Computed values

alpha-Al2O3 [R-3c], C on O's site next to C on O's site, charge 0, spin 1, about C1 symmetry, nucleus: Al with 3 O at 1.77 to 1.83 Å and 2 C at 1.94 to 1.98 Å, 1.94 Å from the atom with the most spin | hybrid DFT (HSE06) (remark: the isotropic part lacks core polarization) | ²⁷Al principal hyperfine constant A$_{ii}$ (smallest in magnitude): -6.13 MHz | intermediate-magnitude principal value of the ²⁷Al hyperfine tensor: -8.37 MHz | ²⁷Al principal hyperfine constant A$_{ii}$ (largest in magnitude): 13.7 MHz
AlN, N vacancy next to a Hf-for-Al substitution, charge +1, spin 1/2, about Cs symmetry, nucleus: Al with 4 N at 1.87 to 1.90 Å, 3.28 Å from the atom with the most spin, mean of 2 alike | hybrid DFT (HSE06) (remark: the isotropic part lacks core polarization) | ²⁷Al principal hyperfine constant A$_{ii}$ (smallest in magnitude): 9.56 MHz | intermediate-magnitude principal value of the ²⁷Al hyperfine tensor: 9.62 MHz | ²⁷Al principal hyperfine constant A$_{ii}$ (largest in magnitude): 12.3 MHz